Computed values

With DFT (PBEsol), we obtain for the (10-11)[1-210] symmetric tilt grain boundary in hcp Ru (pulled along its normal at 0 K with the lateral lattice held, 28-site bicrystal 2.7 Å across at its narrowest with boundaries 14 Å apart, 450 eV cutoff) (remark: not checked against measurements; usually a few % past an instability) an ideal tensile strength (the highest normal stress) of 42.2 GPa.
Calculations on the reaction O-AlMe2* + H2O → O-AlMe(OH)* + CH4 (co-reactant's ligand exchange; following O-H* + AlMe3 → O-AlMe2* + CH4; the grafted Al is bonded to one O and one OH of the surface) on non-crystalline HfO2 with 6.7 surface OH per nm² (1.19 nm² cell) with transition-state theory on HSE06-D3(BJ)//r2SCAN+rVV10 (remark: r2SCAN+rVV10 missed its lab check on barriers; a higher saddle may lie on the way; one patch of a glass that a learned potential made; the barrier may be largely the molecule's release from another site) yield a log10 of the rate of crossing the barrier in s⁻¹ (from the gas at 1 Torr, per free site, 100 °C) of -2.2, a log10 of the rate of crossing the barrier in s⁻¹ (from the gas at 1 Torr, per free site, 200 °C) of -1.4, a log10 of the rate of crossing the barrier in s⁻¹ (from the gas at 1 Torr, per free site, 300 °C) of -0.9, a log10 of the rate of crossing the barrier in s⁻¹ (from the gas at 1 Torr, per free site, 400 °C) of -0.5, a log10 of the rate constant of crossing the barrier in s⁻¹ (from the adsorbed state, 100 °C) of 0.7 and a log10 of the rate constant of crossing the barrier in s⁻¹ (from the adsorbed state, 200 °C) of 3.3.